[r²SCAN+U] monoclinic Cr1 Gd2 Mn1 O6 [P2₁/c]: E_form = -3.05 eV/atom
[r²SCANh] trigonal Ga4 O6 S3 Sr3 [P312]: E_form = -2.21 eV/atom
[r²SCAN+rVV10] orthorhombic C3 N5 Y1 [Pnma]: E_form = -0.43 eV/atom
[HSE06+D3] PdCrSe3 [P-31m]: E_form = -0.61 eV/atom
[DFT (r2SCAN)] rhombohedral La3 O13 Pa1 Th3 [R3]: E_form = -4.00 eV/atom
[DFT (r2SCAN)] Sc2MoN [Pmm2]: E_form = -1.08 eV/atom
[DFT (r2SCAN)] Ti11CrAl4 [Amm2]: E_form = -0.26 eV/atom
[HSE06+D3] orthorhombic Co2 La2 S5 [Cmc2₁]: E_form = -1.77 eV/atom
[r²SCAN+rVV10] triclinic As1 O6 Sc3 [P1̄]: E_form = -3.13 eV/atom
[r²SCAN+U] monoclinic Ba1 F6 Mg1 V1 [C2/c]: E_form = -3.68 eV/atom
[DFT (r2SCAN)] cubic ordered Mg₀.₂₅Zn₀.₇₅CoNi₂ [Pm3̄m]: E_form = -0.02 eV/atom
[DFT (r2SCAN)] hexagonal cupric sulfide: E_form = -0.29 eV/atom [experimental value: formation enthalpy -53.1 kJ/mol (covellite, 298.15 K)]
[r²SCAN+U+rVV10] Ti3As2O9 [P21], no spin: E_form = -2.55 eV/atom
[r²SCAN+rVV10] monoclinic F8 Nb1 Rh1 [C2/c]: E_form = -2.68 eV/atom
[r²SCAN+rVV10] MgGe2Se5 [P-1]: E_form = -0.52 eV/atom
[r²SCAN+U] LaNiInRuO6 [P-1]: E_form = -2.07 eV/atom